Simulation summary

Formula  Case  Method  Remark  Result
Si(111) whose top-layer Si atoms each carry one H  etch step (*Si)2SiF2 + HF(g) + HF(g) → (*Si)SiF3 + *SiH + HF(g) (HF breaking the Si-Si back bond, with a second HF as the proton's relay; once the site has reacted with 1 HF), cell area 1.15 nm²  ωB97M-V//r²SCAN+rVV10  not checked against measurements  co-adsorption energy of both molecules before reaction (negative if bound) -0.67 eV; reaction energy (from the separated reactants to the separated products) -1.30 eV; reaction energy (from the separated reactants to the adsorbed products, before desorption) -1.53 eV; desorption energy of the gaseous product 0.23 eV
alpha-cristobalite SiO2 (101) surface bearing 4.9 F per square nanometre  etch step (*O)2SiF2 + HF(g) + H2O(g) → (*O)SiF3 + *OH + H2O(g) (HF breaking the Si-O back bond, with H2O as the proton's relay; once the site has reacted with 1 HF), cell area 1.63 nm²  r²SCAN+rVV10  not checked against measurements  co-adsorption energy of both molecules before reaction (negative if bound) -0.93 eV; reaction energy (from the separated reactants to the separated products) -0.29 eV; reaction energy (from the separated reactants to the separated products, at the best site found) -0.53 eV; reaction energy (from the separated reactants to the adsorbed products, before desorption) -0.79 eV
Ge(100)-(2×1):H with one H per dimer atom  etch step (*Ge)2(*GeH)GeH + HF(g) + H2O(g) → (*Ge)(*GeH)GeHF + *GeH + H2O(g) (HF breaking the Ge-Ge back bond, with H2O as the proton's relay), in-plane cell area of 1.28 nm²  RPBE//r²SCAN+rVV10  not checked against measurements  co-adsorption energy of both molecules before reaction (negative if bound) -0.01 eV; reaction energy (from the separated reactants to the separated products) 0.66 eV; reaction energy (from the separated reactants to the adsorbed products, before desorption) 0.64 eV; desorption energy of the gaseous product 0.02 eV
a-Si3N4 with 4.3 NH2/nm² and 4.3 NH/nm²  etch step (*N)3Si(NH2) + HF(g) + H2O(g) → (*N)3SiF + H2O(g) + NH3(g) (HF replacing NH2, with H2O as the proton's relay), Si site with initial Si-N bond lengths of 1.73, 1.73, 1.79 and 1.79 Å, cleavage of the 1.73 Å bond, 1.16 nm² surface cell  rev-vdW-DF2//r²SCAN+rVV10  not checked against measurements; one patch of a glass that a learned potential made; one site of one small amorphous model; the surface is metastable, as it has a lower form  co-adsorption energy of both molecules before reaction (negative if bound) -1.68 eV
dimerized Si0.5Ge0.5(100) with OH at the Si end and H at the Ge end of each dimer, on alternating sides of the row  etch step (*Ge)(*GeH)(*Si)Si(OH) + HF(g) + HF(g) → (*Ge)(*GeH)SiF(OH) + *SiH + HF(g) (HF breaking the Si-Si back bond, with a second HF as the proton's relay), reacting Si initially bonded to O (1.66 Å), Si (2.36 Å), Ge (2.40 Å) and Ge (2.47 Å), breaking the 2.36 Å bond, cell area 1.22 nm²  r²SCAN+rVV10  not checked against measurements; one random arrangement of the alloy  co-adsorption energy of both molecules before reaction (negative if bound) -1.46 eV; reaction energy (from the separated reactants to the separated products) -0.94 eV; reaction energy (from the separated reactants to the separated products, at the best site found) -1.10 eV; reaction energy (from the separated reactants to the adsorbed products, before desorption) -1.45 eV
fluorinated monoclinic HfO2(001), with 7.6 bridging F per nm²  etch step *HfF2 + *O + HF(g) + HF(g) → *HfF2-F + *O-H + HF(g) (HF splitting its H-F bond over HfF2 and O, with a second HF as the proton's relay), cell area 1.06 nm²  ωB97M-V//r²SCAN+rVV10  not checked against measurements; the surface is metastable, as it has a lower form  co-adsorption energy of both molecules before reaction (negative if bound) -1.46 eV; reaction energy (from the separated reactants to the separated products) -1.66 eV; reaction energy (from the separated reactants to the adsorbed products, before desorption) -2.22 eV; desorption energy of the gaseous product 0.56 eV